Calculations on orthorhombic Ca6Zn5Sn in Immm with AM05 yield a DOS within ~0.4 eV of E_F of 0.542 states/eV per atom.
With r²SCAN+rVV10, we obtain for a neutral Ti-on-Mg antisite in MgTi5 in P-6m2 (24-atom cell) a DOS within ~0.4 eV of E_F of 1.054 states/eV per atom.